Ga2HfMn6Sn4 in P6/mmm
functional: r²SCAN
electronic DOS at the Fermi energy: 0.49 per eV per atom

Hf5Sn2 in Cmcm
functional: r²SCAN
electronic DOS at the Fermi energy: 0.55 per eV per atom

BiMg4Rh in C2/c
functional: r²SCAN
electronic DOS at the Fermi energy: 0.30 per eV per atom

CaGeIrZn in R3m
functional: r²SCAN
electronic DOS at the Fermi energy: 0.36 per eV per atom